## orthorhombic La3RuAu2 in Cmmm
r2SCAN meta-GGA results
colour CIELAB (L*): 80
colour CIELAB (a*): -2
colour CIELAB (b*): 5
colour CIELAB (C*): 5

## tetragonal Ta4AlB in P4/mcc
r2SCAN meta-GGA results
colour CIELAB (L*): 79
colour CIELAB (a*): -1
colour CIELAB (b*): 4
colour CIELAB (C*): 4

## tetragonal NiIr3Si2 in P-4m2
r2SCAN meta-GGA results
colour CIELAB (L*): 82
colour CIELAB (a*): -1
colour CIELAB (b*): 11
colour CIELAB (C*): 11

## CaPtAl4 in Pmma
r2SCAN meta-GGA results
colour CIELAB (L*): 83
colour CIELAB (a*): 1
colour CIELAB (b*): -1
colour CIELAB (C*): 2

## Mn2InC in P63/mmc
r2SCAN meta-GGA results
colour CIELAB (L*): 77
colour CIELAB (a*): 0.00
colour CIELAB (b*): 2
colour CIELAB (C*): 2

## cubic Sc3GeC in Pm-3m
r2SCAN meta-GGA results
colour CIELAB (L*): 72
colour CIELAB (a*): 0.00
colour CIELAB (b*): 3
colour CIELAB (C*): 3

## tetragonal Y2Ni3RhSi4 in P-4m2
r2SCAN meta-GGA results
colour CIELAB (L*): 75
colour CIELAB (a*): 1
colour CIELAB (b*): 4
colour CIELAB (C*): 4

## orthorhombic Sr2Ir5Ge4 in Fmmm
r2SCAN meta-GGA results
colour CIELAB (L*): 77
colour CIELAB (a*): 0.00
colour CIELAB (b*): 8
colour CIELAB (C*): 8

## antiperovskite Mn3PdN in Pm-3m
r2SCAN meta-GGA results
colour CIELAB (L*): 73
colour CIELAB (a*): -1
colour CIELAB (b*): 5
colour CIELAB (C*): 5

## tetragonal HoFe2Ge2 in I4/mmm
r2SCAN meta-GGA results
colour CIELAB (L*): 74
colour CIELAB (a*): 3
colour CIELAB (b*): 6
colour CIELAB (C*): 7

## rhombohedral SrLa3Al8 in R3m
r2SCAN meta-GGA results
colour CIELAB (L*): 82
colour CIELAB (a*): -1
colour CIELAB (b*): 2
colour CIELAB (C*): 2

## hexagonal BaLaTe2 in P63/mmc
r2SCAN+rVV10 results
colour CIELAB (L*): 44
colour CIELAB (a*): 4
colour CIELAB (b*): -16
colour CIELAB (C*): 17

## orthorhombic Hf3Zr3In2 in Pmmm
r2SCAN meta-GGA results
colour CIELAB (L*): 80
colour CIELAB (a*): 4
colour CIELAB (b*): 3
colour CIELAB (C*): 4

## Ba2AuSi3 in Fmmm
r2SCAN meta-GGA results
colour CIELAB (L*): 70
colour CIELAB (a*): -1
colour CIELAB (b*): 2
colour CIELAB (C*): 2

## Hf6BSb2 in P-62m
r2SCAN meta-GGA results
colour CIELAB (L*): 78
colour CIELAB (a*): -1
colour CIELAB (b*): 7
colour CIELAB (C*): 7

## cubic Ti6Ir7Al16 in Fm-3m
r2SCAN meta-GGA results
colour CIELAB (L*): 81
colour CIELAB (a*): -5
colour CIELAB (b*): 10
colour CIELAB (C*): 11

## orthorhombic LuFeC2 in Amm2
r2SCAN meta-GGA results
colour CIELAB (L*): 70
colour CIELAB (a*): 2
colour CIELAB (b*): 5
colour CIELAB (C*): 5

## tetragonal LaCuIn2 in I4/mmm
r2SCAN meta-GGA results
colour CIELAB (L*): 85
colour CIELAB (a*): -2
colour CIELAB (b*): 6
colour CIELAB (C*): 6

## La2PdAu in P21/m
r2SCAN meta-GGA results
colour CIELAB (L*): 74
colour CIELAB (a*): 5
colour CIELAB (b*): 6
colour CIELAB (C*): 8

## orthorhombic Zr5Si2Te2 in Cmce
r2SCAN meta-GGA results
colour CIELAB (L*): 73
colour CIELAB (a*): 4
colour CIELAB (b*): 4
colour CIELAB (C*): 6

## Ni6GeSb in Pmm2
r2SCAN meta-GGA results
colour CIELAB (L*): 78
colour CIELAB (a*): 0.00
colour CIELAB (b*): 11
colour CIELAB (C*): 11

## rhombohedral Ni3Zn2P in R-3m
r2SCAN meta-GGA results
colour CIELAB (L*): 79
colour CIELAB (a*): 2
colour CIELAB (b*): 8
colour CIELAB (C*): 8

## hexagonal FeNi3 in P-6m2
r2SCAN meta-GGA results
colour CIELAB (L*): 85
colour CIELAB (a*): 1
colour CIELAB (b*): 4
colour CIELAB (C*): 4

## tetragonal YInBi2 in P4/mmm
r2SCAN+rVV10 results
colour CIELAB (L*): 84
colour CIELAB (a*): 1
colour CIELAB (b*): 5
colour CIELAB (C*): 5

## tetragonal Ti5Tc4Cu in P4/mmm
r2SCAN meta-GGA results
colour CIELAB (L*): 79
colour CIELAB (a*): 0.00
colour CIELAB (b*): -2
colour CIELAB (C*): 2

## SrPdPtSn in R3m
r2SCAN meta-GGA results
colour CIELAB (L*): 77
colour CIELAB (a*): 1
colour CIELAB (b*): 14
colour CIELAB (C*): 14

## Ca3PtIn3Si2 in P-62m
r2SCAN meta-GGA results
colour CIELAB (L*): 79
colour CIELAB (a*): -1
colour CIELAB (b*): -2
colour CIELAB (C*): 2

## monoclinic Sc2Pt2Ga3Al in Cm
r2SCAN meta-GGA results
colour CIELAB (L*): 77
colour CIELAB (a*): 2
colour CIELAB (b*): 3
colour CIELAB (C*): 4

## tetragonal Sc5Mg2Ni2Au in P4/mbm
r2SCAN meta-GGA results
colour CIELAB (L*): 76
colour CIELAB (a*): 2
colour CIELAB (b*): -1
colour CIELAB (C*): 2

## monoclinic Ca3In8 in C2/m
r2SCAN meta-GGA results
colour CIELAB (L*): 86
colour CIELAB (a*): 0.00
colour CIELAB (b*): 0.00
colour CIELAB (C*): 1

## Mg2Au3Zn2 in Cmmm
r2SCAN meta-GGA results
colour CIELAB (L*): 92
colour CIELAB (a*): -1
colour CIELAB (b*): 0.00
colour CIELAB (C*): 1

## hexagonal Li2Au2GaGe in P-6m2
r2SCAN meta-GGA results
colour CIELAB (L*): 84
colour CIELAB (a*): 0.00
colour CIELAB (b*): 1
colour CIELAB (C*): 1